r2SCAN+rVV10 predicts that Ba<sub>2</sub>GeNSn (P2<sub>1</sub>/m) (remark: metallic, and in good metals electrons carry most of the heat) has a bulk over shear modulus of 1.75, a longitudinal sound speed of 3.71 km/s, a transverse sound speed of 2.11 km/s, a mean sound speed of 2.35 km/s, a Debye temperature of 228 K and a minimum lattice thermal conductivity of 0.47 W/(m K).
r2SCAN meta-GGA predicts that V4Cr2Si3C3 (C2/c) has a resistivity times mean free path along worst axis of 24.1 ×10⁻¹⁶ Ω m².